Calculated properties

crystal & symmetry & case & theory & result \\
\hline
barium scandium silver oxide (Ba$_2$ScAgO$_4$) & P4/mmm & - & DFT-LDA & lowest optical-branch frequency at the BZ center (negative for an imaginary mode) 80.89 cm-1; mean high-frequency relative permittivity 4.965; mean long-wavelength refractive index 2.228; Δn (n$_e$ − n$_o$) 0.095 \\
Ba2Ag5LaSe5S & Cm & +1% biaxial strain in the (010) plane, other dimensions held & r²SCAN & lowest optical-branch frequency at the BZ center (negative for an imaginary mode) 31.69 cm-1; mean high-frequency relative permittivity 6.880; mean long-wavelength refractive index 2.623 \\
indium manganese gallium fluoride (InMnGaF$_6$) & P312 & +3% biaxial strain in the (0001) plane & HSE & lowest optical-branch frequency at the BZ center (negative for an imaginary mode) 44.76 cm-1 \\
2H-MoTe$_2$ & - & - & rev-vdW-DF2 & lowest optical-branch frequency at the BZ center (negative for an imaginary mode) 24.72 cm-1 \\
ordered Sn$_{0.75}$Ge$_{0.25}$Se & Pm & - & rVV10 & lowest optical-branch frequency at the BZ center (negative for an imaginary mode) 24.30 cm-1 \\
AsB$_4$P$_2$Sb & P3m1 & - & GFN1-xTB (tight binding) & lowest optical-branch frequency at the BZ center (negative for an imaginary mode) 80.40 cm-1 \\
AlAs$_4$B$_3$ & R3m & at 5 GPa & GGA-PBEsol & lowest optical-branch frequency at the BZ center (negative for an imaginary mode) 60.16 cm-1 \\
barium nitride (BaN$_2$) & C2/c & - & r²SCAN & lowest optical-branch frequency at the BZ center (negative for an imaginary mode) 87.84 cm-1 \\
ordered Nb$_{2.5}$Ta$_{0.5}$Ir & P$\bar{4}$m2 & - & SevenNet-l3i5 (machine-learned potential) & lowest optical-branch frequency at the BZ center (negative for an imaginary mode) 45.64 cm-1 \\
intermetallic Pt$_4$Pd$_3$Al & I4/mmm & - & GGA-PBEsol & lowest optical-branch frequency at the BZ center (negative for an imaginary mode) 76.33 cm-1 \\
ordered HgSe$_{0.4}$Te$_{0.6}$ & R3m & +0.75% uniaxial strain along [1-100] & SevenNet-l3i5 (machine-learned potential) & lowest optical-branch frequency at the BZ center (negative for an imaginary mode) 15.88 cm-1 \\
3R-MoS$_2$ & R3m & +1.5% uniaxial strain along [11-20] & BEEF-vdW & lowest optical-branch frequency at the BZ center (negative for an imaginary mode) 270.9 cm-1 \\
In2MnHgF6 & Fm-3m & - & GGA-PBEsol & lowest optical-branch frequency at the BZ center (negative for an imaginary mode) -92.02 cm-1 \\
intermetallic HfSn$_2$ & Cmcm & -0.75% biaxial strain in the (001) plane & r²SCAN & lowest optical-branch frequency at the BZ center (negative for an imaginary mode) 60.67 cm-1 \\
ordered ZrS$_{1.75}$Te$_{0.25}$ & R3m & - & GGA-PBEsol & lowest optical-branch frequency at the BZ center (negative for an imaginary mode) 58.98 cm-1 \\
HgF2 & Pnma & +3% uniaxial strain along [100] & HSE & lowest optical-branch frequency at the BZ center (negative for an imaginary mode) 28.85 cm-1 \\